First-principles data

| Compound | System | Method | Result |
|---|---|---|---|
| TiNi | slab model of the (010) surface, ca. 10 Å thick, outermost nickel exchanged for cobalt | DFT (PBEsol) | vacuum work function 4.3 eV |
| SnGeBi2Sb2Se8 | free-standing 2D crystal | DFT-LDA | DOS within ~0.4 eV of EF 0.138 states/eV per atom; mixing enthalpy ΔH_mix with respect to SnGeBi4Se8 and SnGeSb4Se8 in the same 2D structure 1.308 meV atom⁻¹ |